Calculated properties

Sr2HgSn (#225), temperature: 600, bands: hse06, carriers: holes, doping: 19 / r2SCAN's bands fitted to HSE06's (without spin-orbit coupling) / band gap of the bands used, in HSE06 0.48 eV